- atomic H on CH3-precovered (6.8 nm⁻²) Co/Si-terminated CoSi(100), 1.17 nm² cell: optB88-vdW//rev-vdW-DF2 (remark: the same calculation in rev-vdW-DF2 missed its lab check on clean surfaces) H2(g)-referenced formation energy -0.21 eV, ΔE_ads relative to the clean surface (positive = weaker adsorption) -0.01 eV
- Ge vacancy near the Al2O3/Ge(001) interface, 7.6 Å into the Ge from interface 1, the upper (001) face of Ge against Al2O3, at a site bonded to 4 Ge, Fermi level at the VBM of Ge, against Ge: HSE06 (remark: one site in one model; not converged with the cell's size; not checked against measurements) defect formation energy in charge state 0 2.82 eV, defect formation energy in charge state -1 2.81 eV, defect formation energy in charge state -2 2.92 eV